Q: What does PBE give for a neutral missing nitrogen atom in As2 In4 N1 P1 [#1] (32-atom cell, chemical potentials of the pure elements)?
A: The defect formation enthalpy ΔH_f is 0.13 eV.

Q: What does r2SCAN+SOC give for a neutral Ga vacancy in A15 Nb3Ga [Pm-3n] (32-atom cell, Nb-rich) (remark: doubtful: it includes the strain energy of another functional's geometry)?
A: The defect formation enthalpy ΔH_f is 3.11 eV.